compound; space group; method; remark; E_form [eV/atom]
ordered CdSe₀.₂₅Te₀.₇₅; I4̄2m, #121; r2SCAN+D3(BJ)-ATM; -; -0.6
scheelite-type YVO₄; I4₁/a, #88; DFT-PBEsol; -; -3.1
Ti₂Ir₃RhSn₂ intermetallic; C222, #21; hybrid DFT (HSE06); -; -0.8
PtLi₂In intermetallic; P4/mmm, #123; MACE-MPA-0 (machine-learned potential); -; -0.5
Ca₃MgCdAl intermetallic; I4/mmm, #139; DFT-PBEsol; -; -0.2
ScNb₂Mn₃ intermetallic; P4/mmm, #123; PET-OMat-S (machine-learned potential); -; -0.1
V2Co3Ni; Cmmm; r2SCAN+rVV10; -; 0.0
strontium zinc indium silicide SrZn₂InSi; I4mm, #107; DFT (r2SCAN); -; -0.3
ordered In₀.₈Ga₀.₂P₀.₈As₀.₂; I4̄m2, #119; PET-OMat-S (machine-learned potential); -; -0.2
PtCu₂Al intermetallic; F4̄3m, #216; DFT (r2SCAN); -; -0.5
NaHTe; P21/m; optB88-vdW; -; -0.4
CaMgSi₂Ge; Pm, #6; r2SCAN+D3(BJ); -; -0.1
TiMoPd; P4/nmm; rMS-RPBEl; -; -0.4
Au₂ZnAsS₄; I4̄2m, #121; r2SCAN+SOC; doubtful: it includes the strain energy of another functional's geometry; -0.1
ordered Mg₀.₅Zn₀.₅Se₀.₅S₀.₅; Pna2₁, #33; DFT (LDA); -; -1.1
CaAu₂GaAl intermetallic; I4̄m2, #119; r2SCAN+SOC; -; -0.7